* amorphous In-Ga oxide (In:Ga = 1:2), O atom (bonded to 4 Ga; 2.77 Å from the defect) at an O vacancy holding one H (charge +1; as H on metal; the missing O was bonded to 1 In and 2 Ga; nearest metals Ga at 1.8 Å, Ga at 1.9 Å, In at 2.1 Å, Ga at 3.0 Å and Ga at 3.3 Å): LAK on r2SCAN geometries (remark: such values missed their lab check; a learned potential made the glass) quadrupole coupling C_Q of ¹⁷O -2.78 MHz
* the gas-phase protolysis NiCp(NO) + HCl → NiCl(NO) + CpH: ωB97X-D3(BJ) (remark: spin-contaminated) Ni-C distance (reacting bond in the first reactant) 2.14 Å, Ni-C Mayer bond order (reacting bond in the first reactant) 1.74, Hirshfeld charge on the Ni in the first reactant 0.17 e
* a free-standing (101) film of 6 cation layers cut from tetragonal (P42/nmc) ZrO2, indexed on a 3.6 × 3.6 × 5.2 Å cell, with 2 H2O taken up on each face, doped with 2 La for Zr and 1 O vacancy per 45 Å² cell, dopants in the outermost cation layer: r2SCAN+rVV10 (remark: not checked against measurements; includes a lasting rearrangement of the host; sensitive to the arrangement of H; the k-mesh can miss a band edge) ionisation energy (face near the dopants) 5.97 eV, ionisation energy (far face) 6.56 eV, electron affinity (face near the dopants) 1.65 eV, electron affinity (far face) 2.24 eV, calculated band gap (counting any surface states) 4.3 eV
* the gas-phase dissociation YEt2(NH2)⁺ (rearranged) → YEt2 + NH2⁺: ωB97M-V//ωB97X-D3(BJ) (remark: not checked against measurements) dissociation energy at 0 K 8.43 eV
* diffusion of the Si vacancy along the coincidence interface of tetragonal MoSi2(110) with N-terminated WC-type TaN(0001), matched at 4:9 surface cells, rotated by 0.1°, TaN strained by 2.8% and 2.5%: PBEsol (remark: the same calculation in r2SCAN missed its lab check; an idealized interface) segregation energy from the same defect in bulk MoSi2 (negative if bound) -1.30 eV
* amorphous In-Ga-Zn oxide (In:Ga:Zn = 1:3:6), Ga atom (bonded to 4 O at 1.83 to 1.89 Å) (the 2nd highest in coupling of 3 such), defect-free, quenched sample 5: r2SCAN (remark: such values missed their lab check; a learned potential made the glass) quadrupole coupling C_Q of ⁷¹Ga 11.7 MHz, field-gradient asymmetry η 0.56
* diamond cubic Si, Au–In complex (Au_Si–In_Si), charge 0, spin 1, about C3v symmetry, nucleus: In with 3 Si at 2.54 Å and 1 Au at 2.75 Å, part of the defect, 2.75 Å from the atom with the most spin: r2SCAN on HSE06 geometries (remark: the ground state is unsure) net spin on the atom (in its Voronoi cell) 0.020 electrons
* clean Ge(100)-p(2×2) with buckled dimers, surface Ge atom (bonded to 3 Ge, and to P of the adsorbate; 0.5 Å below the adsorbate-free surface's top heavy atom) beside reacted PCl3 (split into Cl2P (on Ge) and Cl (on Ge)), adsorbed at an areal density of 0.78/nm²: HSE06 ΔSCF on r2SCAN+rVV10 geometries (remark: its lab check passed, but had no case like this; a 3p hole stands in for the 3d one; other products may be lower) core-level Ge 3d5/2 binding energy (from the vacuum level of the adsorbate-free surface, calibrated to one measured line) 34.04 eV, core-level Ge 3d5/2 binding-energy shift (relative to the substrate's own line) 0.22 eV